Simulation summary

crystal; symmetry; system; theory; remark; result
the aqueous equilibrium [TiF(OH)(H2O)4]²⁺ ⇌ [TiOF(H2O)4]⁺ + H⁺; -; -; LC-ωPBE-D3(BJ)/SMD//B3LYP-D4 with no outer waters and a literature proton hydration energy; "the same calculation in ωB97M-V/SMD missed its lab check; the method's mean absolute error on like measurements is 4.1 log units"; pKa at 25 °C -7.0
otherwise Cl-passivated Si(001)-2×1 surface; -; reaction SiHCl3(g) → SiHCl2* + Cl* (dissociative adsorption) at the two atoms of one dimer (bare Si and bare Si), lateral cell area of 2.36 nm²; r²SCAN+rVV10; -; "length of the new Si-Si bond in the product 2.36 Å; length of the new Cl-Si bond in the product 2.07 Å"
amorphous In-Ga mixed oxide with a molar In-to-Ga ratio of 2:1; -; "O atom (bonded to 4 In; to 5 In without the defect; 2.90 Å from the defect) at interstitial H (charge +1; as a hydroxyl; nearest metals In at 2.6 Å, In at 2.6 Å, In at 2.9 Å, In at 3.2 Å and Ga at 3.4 Å)"; LAK on r²SCAN geometries; "such values missed their lab check; a learned potential made the glass"; quadrupole coupling C_Q of ¹⁷O -1.93 MHz
amorphous SiO2 surface bearing 4.1 OH groups per nm²; -; reaction O-H* + Hf(MeCp)2Me2 → O-Hf(MeCp)Me2* + MeCpH (Hf(MeCp)2Me2 = dimethylbis(methylcyclopentadienyl)hafnium), slab cell with a surface area of 1.45 nm²; ωB97M-V//r²SCAN+rVV10; "r2SCAN+rVV10 missed its lab check on barriers; one patch of a glass that a learned potential made; the saddle may be that of another motion; the slab has a lower form"; "activation barrier (from the adsorbed state) 1.29 eV; transition-state energy (relative to the separated reactants) 0.18 eV"
gas-phase dissociative ionization e⁻ + MePO3H2 → CH2P(O)(OH)2⁺ (rearranged) + H + 2 e⁻; -; parent molecule: methylphosphonic acid; PBE0-D3(BJ)//ωB97X-D3(BJ); not checked against measurements; thermochemical threshold energy at 0 K 12.46 eV
SiI3CH3* → SiI2CH3* + I* on Mo(110); -; -; harmonic transition-state theory on RPBE//rev-vdW-DF2; "it probably has a faster way to split; no saddle, as the path falls straight to the products; a reactant or product has no intact minimum; further bonds break past the saddle"; log10 of the backward rate constant in s⁻¹ (300 °C, per site at unit coverages) -1.7
reaction YBr2(g) → YBr(g) + Br(g); -; -; PBE0-D3(BJ)//ωB97X-D3(BJ); not checked against measurements; bond dissociation energy at 0 K 4.50 eV
Mo on Al's site in a stack of amorphous Al2O3 between Mo(110) electrodes with 6.2 more O per nm²; -; distance 1.9 Å to the electrode's outermost atomic plane, interface 1, bonds to 5 O, 8.9×10¹³ cm⁻²; LAK; "one site in one model; includes another atom's leaving its site"; "number of Bader electrons that the electrode gains from the defect -0.32; Bader charge of the Mo atom 1.28 e"
substrate-free Hf0.5Zr0.5O2 film 5 cation layers thick, cut parallel to the (111) plane of the non-polar Pbcn crystal; -; 4.9 x 5.7 x 5.2 Å reference cell for hkl, interleaved Hf and Zr planes, uncovered surfaces; r²SCAN+rVV10; "not checked against measurements; it may have no barrier to the lower form; only metastable"; "spacing between cation layers 1 and 2 (counted from the face with the higher vacuum level) 3.032 Å; spacing between cation layers 2 and 3 (counted from the face with the higher vacuum level) 3.043 Å; spacing between cation layers 3 and 4 (counted from the face with the higher vacuum level) 3.035 Å; spacing between cation layers 4 and 5 (counted from the face with the higher vacuum level) 3.029 Å"
Ru(0001) (clean surface); -; "reaction [C6H17N2Si]* + Ru(tmm)(CO)3 → [C6H17N2Si]Ru(tmm)(CO)2* + CO (Ru(tmm)(CO)3 = tricarbonyl(trimethylenemethane)ruthenium) at a full inhibitor layer of bis(dimethylamino)dimethylsilane (bound by SiMe2(NMe2)2 → SiC6H17N2* + ½ H2; 1.9 per nm²), 1.57 nm² supercell, gas pressure 10 Pa"; transition-state theory on rev-vdW-DF2//r²SCAN+rVV10; "not checked against measurements; an unconfirmed saddle; with estimated vibrations"; log10 of the rate constant of the reaction from the adsorbed state in s⁻¹ (250 °C) -5.0
Au_5/m-HfO2(-111) (clean surface); -; no reaction with the surface; r²SCAN+rVV10; "this method missed its lab check; rests on an intact structure that is metastable against reacting with the surface"; energy of the heaped or upright form less the flat-lying form 0.01 eV
chlorine incorporated in place of oxygen in the amorphous InGaZnO4 network; -; nearest neighbors of the original O atom: Ga (1.90 Å), Zn (2.13 Å), In (2.18 Å), In (2.25 Å), EF = EC, vs. ½Cl2 and ½O2; HSE06; "a learned potential made the glass; not checked against measurements; one site in one model; includes a lasting rearrangement of the glass"; formation energy (charge +1) 1.62 eV
dissociative electron capture by gaseous InFI2 to give InFI + I⁻; -; -; CCSD(T)//ωB97X-D3(BJ); not checked against measurements; thermochemical threshold energy at 0 K -0.39 eV
F⁻-induced Sc–O bond scission in the Sc2O3 model cluster ScF2(H2O)-OSc(OH)2(H2O) in water; -; extra explicit waters: 3, etchant: 1 M, path: new group binds to the metal first; ωB97M-V/C-PCM//B3LYP-D4; "this method missed its lab check; the change with temperature is unreliable; the metal has fewer neighbors than in many solids, so may react far more easily than its film; the metal may hold too few waters; ωB97M-V's barriers on metals are below measured ones; forms with a further bridge, which can be much lower, were left out"; log10 of the Eyring rate per bond in s⁻¹ (80 °C, 1 mol/L of etchant) 3.2
amorphous SiO2 containing one OH for every six silicon atoms (simulated as Si36O75H6); -; one Kr atom, guest at the saddle point in one glass model's migration bottleneck, inside a ring with 9 Si and 9 O members, centred 2.09 Å from the nearest atom before gas insertion, tightest contact Kr to O 2.74 Å; r²SCAN+rVV10; the glass is a bond-switching model; "Bader charge of Kr 0.02 e; largest displacement of an atom of the glass 0.93 Å; strain energy of the glass 1.06 eV"
α-Si3N4; P31c; Pt on Si's site, on the 6c site with 4 N neighbours at a mean 1.74 Å; DD-RSH-CAM; "spin-orbit coupling matters here, and is left out; less sure for a partly filled d or f shell"; "transition level above valence band (+2/+1) 0.70 eV; transition level below conduction band (+2/+1) 6.55 eV; transition level above valence band (+1/0) 1.77 eV; transition level below conduction band (+1/0) 5.48 eV; transition level above valence band (0/-1) 2.96 eV; transition level below conduction band (0/-1) 4.29 eV"
Cl_Cu at the (211) twin boundary in θ-CuAl2; -; Cu-site substitution at the site of greatest compression, GB area per solute 0.74 nm²; r2SCAN; not checked against measurements; segregation energy from a substitutional site in bulk CuAl2 (negative if bound) 0.02 eV
pristine (111) face of Cu2O; -; ordered monolayer of the carboxylic acid C13H26O2 (R-COOH → RCOO* + H*, R = dodecyl, H* on a surface anion); rev-vdW-DF2; "this kind of calculation missed its lab check; a non-stoichiometric surface may be more stable; at one density or more, not every molecule is bonded to the surface; at one density or more, protons moved, so the layer isn't quite the equation's product; at one density or more, includes a rearrangement of the surface"; packing density with the lowest energy per molecule (out of 3.23 and 4.84) 3.23 molecules/nm²
W(110) (clean surface); -; "reaction MoCl5 → MoCl4* + Cl* at a full inhibitor layer of 1,3-diisopropylimidazol-2-ylidene (bound by IiPr → C9H15N2* + ½ H2; 1.3 per nm²), less one molecule per cell,, slab cell with a surface area of 1.48 nm²"; r²SCAN+rVV10; "not checked against measurements; from a constrained structure, not a true saddle"; "transition-state energy (relative to the separated reactants) -6.86 eV; shift of the transition-state energy by the inhibitor (inhibited less uninhibited surface, each at its best site) -0.10 eV"
interstitial H in amorphous In-Ga-Zn oxide (In:Ga:Zn = 3:1:1); -; 168-atom sample no. 5, Fermi level at the conduction band minimum, against ½H2; DD-PBE0; "a learned potential made the glass; the activation energy is too high, to judge by measurements; the highest saddle's energy is only estimated"; lowest formation energy plus long-range migration barrier (charge +1) 0.50 eV
the transition state of the gas-phase reaction Si(CH3)3(N(CH3)2) + Si(OH)(NH2)3 → Si(CH3)3(OSi(NH2)3) + HN(CH3)2; -; "singlet path; second reactant: a molecular model of a silanol on nitride; surface modeled: silicon nitride"; ωB97X-D3(BJ); -; "Si-N distance (breaking bond) 1.89 Å; Si-N Mayer bond order (breaking bond) 0.76; H-O distance (breaking bond) 1.53 Å; H-O Mayer bond order (breaking bond) 0.20; Si-O distance (forming bond) 2.34 Å; Si-O Mayer bond order (forming bond) 0.32"
polar o-Hf0.5Zr0.5O2 with 6.25% of the cations replaced by Ce; -; biaxially strained (0%) (001) film, single Hf15Zr15Ce2O64 SQS, coherent polarization reversal through the tetragonal structure; r²SCAN+rVV10; -; "volume per cation site (at the transition state) 34.04 Å³; computed band gap (at the transition state) 2.65 eV"
the Σ59 (553)[1-10] symmetric tilt grain boundary in rock-salt TaC; -; -; r2SCAN; not checked against measurements; work of separation 5.24 J/m²
gaseous germanium dichloride (GeCl2); -; "Cl atom (bonded to Ge; one of 2 alike), isolated molecule"; RPBE ΔSCF on r²SCAN+rVV10 geometries; -; "core-level Cl 2p3/2 binding energy (from the vacuum level, calibrated to one measured line) 205.57 eV; core-level Cl 2p3/2 binding-energy shift (relative to Cl bonded to H in gaseous HCl) -1.82 eV"